Simulation summary

1. SrMn2N3 (Cmcm), -2.25% biaxial strain in the (010) plane, other dimensions held: PBEsol average DOS within approximately ±0.4 eV of the Fermi level 0.613 states/eV per atom, elastic strain energy 11.76 meV atom⁻¹, mean in-plane stress σ∥ (positive = tensile) -5.532 GPa
2. Sr2ZnN2O8 (C2/m): PBEsol formation energy from the elements -1.34 eV/atom